Formula  Space group  Functional  Calculated Eg [eV]
Nb8C7  P4_332  r2SCAN  0.0